First-principles data

Fddd Ag2SeO4(011)/Pnma LaYO3(100) junction by r²SCAN+rVV10 → work of interfacial separation 1.24 J/m², shortest interatomic distance across the interface 2.12 Å, interface dipole (ID) 0.22 eV
interface between ScSb and 4H-SiC(000-1) by r2SCAN meta-GGA → interface energy E_int 1.56 J/m²
P4/nmm BaHI(001)/I-42m Cu2HgGeS4(001) junction by r²SCAN+rVV10 → work of interfacial separation 0.23 J/m², shortest interatomic distance across the interface 2.79 Å, interface dipole (ID) -0.43 eV
Ni(001) on LaOCl(001) (matlockite structure) by r²SCAN+rVV10 with HSE06 band edges → Φ_Bn 1.77 eV
Sr(111)/tetragonal zirconia-type ZrO2(101) by r²SCAN+rVV10 (remark: this method failed its lab check) → work of separation (WoS) 0.88 J/m², min(W_sep, 2γ_metal) 0.86 J/m², Young contact angle θ_Y 0 °
interface between AuAl2 and ZnSe(001) by r2SCAN meta-GGA → interface energy E_int 0.81 J/m²
Se in place of Si at the interface of TiSi(101) on Si(001), 1.69×10¹⁴ per cm² by r2SCAN meta-GGA (remark: a nearly equal site gives another shift; an idealized interface; this method failed its lab check) → site energy w.r.t. the main interface site (substitutional, bulk-like Si) 1.45 eV, relative energy (Si site in the 7th atomic layer of Si vs. main interface site) 1.40 eV, dopant energy on the Si lattice site in the third Si atomic layer from the interface, relative to the primary interface site 0.72 eV, energy change on moving the impurity from the main interface site to a substitutional site in the second atomic layer of Si 0.09 eV, energy of the substitutional solute in the first atomic layer on the Si side, relative to the primary interface site 0.34 eV, energy difference ΔE for Si-site substitution in the first TiSi atomic layer, measured from the main interface site 0.00 eV
Fm-3m MgO(100) on C2/m Ga2O3(100) by r²SCAN+rVV10 → work of interfacial separation 2.13 J/m², shortest interatomic distance across the interface 2.03 Å, interface dipole (ID) -1.29 eV
interface between Pt3Pb and GaN(000-1) by r2SCAN meta-GGA → interface energy E_int 0.59 J/m²
I-42d AgInS2(101) covered by F-43m InAs(110) by r²SCAN+rVV10 with HSE06 band edges → hole barrier from InAs into AgInS2 0.70 eV, electron barrier from AgInS2 into InAs -0.46 eV
Pm-3m RbMnF3(111) on P-3m1 Mg3Nb6O11(0001) by r²SCAN+rVV10 → work of interfacial separation 1.51 J/m², shortest interatomic distance across the interface 1.96 Å, interface dipole (ID) -2.33 eV
interface between IrGa and β-Ga2O3(010) by r2SCAN meta-GGA → interface energy E_int 1.13 J/m²
Pm-3m YPd3(111)/P6_3/mmc WS2(0001) junction by r²SCAN+rVV10 (remark: this method failed a lab check: work of separation) → work of interfacial separation 1.12 J/m²
N_Si at the C49-TiSi2(010)/Si(001) interface, 1.69×10¹⁴/cm² by HSE06 hybrid DFT (remark: another sort of site lies lower; the contact is strongly strained; an idealized interface; the same calculation in r2SCAN failed its lab check) → segregation energy from bulk Si -2.49 eV, difference in dopant formation energy, interface minus bulk C49-TiSi2 -2.64 eV, transfer energy of the impurity from bulk Si to bulk C49-TiSi2 0.15 eV
I4mm BaSrTi2O6(100) [perovskite (110)] on F-43m ScPdSb(110) by r²SCAN+rVV10 → work of interfacial separation 1.59 J/m², shortest interatomic distance across the interface 1.95 Å, interface dipole (ID) -0.26 eV
Mo on 3C-SiC(001) by r²SCAN with HSE06 band edges (remark: this method failed its lab check) → Φ_Bn 0.78 eV, Φ_Bp 1.44 eV; vs observed: Mo on SiC (4H): Schottky barrier for electrons 1.11 eV (film, (0001) face, n-type, as deposited, I-V); Mo on SiC (6H): Schottky barrier for holes 1.6 eV (300 K, p-type, I-V)
interface between ZrRu and 3C-SiC(001) by r2SCAN meta-GGA → interface energy E_int 1.53 J/m²
P-6m2 WN(0001)/Fm-3m Co(111) junction by r²SCAN+rVV10 → work of interfacial separation 5.86 J/m², shortest interatomic distance across the interface 2.42 Å, work function of WN minus that of Co 0.07 eV
Cr(110)/AlN(10−10) by r²SCAN+rVV10 (remark: this method failed its lab check) → work of separation (WoS) 2.73 J/m², min(W_sep, 2γ_metal) 2.73 J/m², Young contact angle θ_Y 97 °
interface between YSi and AlGaAs2(001) by r2SCAN meta-GGA → interface energy E_int -0.86 J/m²
Ge/Ga0.375Al0.625As, (110) orientation, at the in-plane lattice constant of Ge by HSE06 with spin–orbit coupling (remark: this method failed a lab check: barrier for electrons) → electron barrier from Ge into Ga0.375Al0.625As 0.238 eV
HfS3 on SnS by r²SCAN+rVV10 with HSE06 band edges → electron barrier from SnS into HfS3 -1.560 eV
MnZr on top of ZrO2 by r2SCAN meta-GGA (remark: a learned potential made the glass; this method failed a lab check: effective work function on HfO₂) → effective gate work function φ_m,eff 3.693 eV
interface between IrSn2 and GaN(000-1) by r2SCAN meta-GGA → interface energy E_int 1.75 J/m²
bilayer with Cu2WS4 on top of MoTe2 by r²SCAN+rVV10 → E_b 14.69 meV/Å², interlayer separation 3.457 Å, interfacial dipole shift 0.09 eV
Ba0.5Ca0.5Hf0.25Ti0.75O3/LaScO3, (001) orientation, at the in-plane lattice constant of K0.5Na0.5TaO3 by a dielectric-dependent hybrid with spin–orbit coupling → hole barrier from Ba0.5Ca0.5Hf0.25Ti0.75O3 into LaScO3 -0.030 eV, calculated energy gap of Ba0.5Ca0.5Hf0.25Ti0.75O3 3.618 eV, calculated energy gap of LaScO3 6.212 eV
AgMg(110) on YB2(10−11) (aluminium diboride structure) by r²SCAN+rVV10 → work of separation (WoS) 1.81 J/m², min(W_sep, 2γ_metal) 1.81 J/m², Young contact angle θ_Y 49 °, interface spacing 2.26 Å
Cmcm NiB(010) on Amm2 BaTiO3(100) by r²SCAN+rVV10 with HSE06 band edges (remark: this method failed a lab check: a barrier's change between two metals on one substrate) → Φ_Bn 0.41 eV, Φ_Bp 3.10 eV
Fm-3m LaBi(100) on P-6m2 ZrTe(11-20) by r²SCAN+rVV10 → work of interfacial separation 0.88 J/m², shortest interatomic distance across the interface 3.12 Å, work function of LaBi minus that of ZrTe 0.10 eV
Fd-3m LaNi2(111)/P6_3/mmc MoSe2(0001) junction by r²SCAN+rVV10 → shortest interatomic distance across the interface 2.38 Å, interface dipole (ID) -1.14 eV
P6_3/mmc Ti(0001)/P-3m1 BaMg2Bi2(0001) junction by r²SCAN+rVV10 → shortest interatomic distance across the interface 2.93 Å, interface dipole (ID) 1.73 eV
P-31m Ta2N(0001)/Fd-3m LaPt2(111) junction by r²SCAN+rVV10 → work of interfacial separation 3.82 J/m², shortest interatomic distance across the interface 2.66 Å, work function of Ta2N minus that of LaPt2 0.95 eV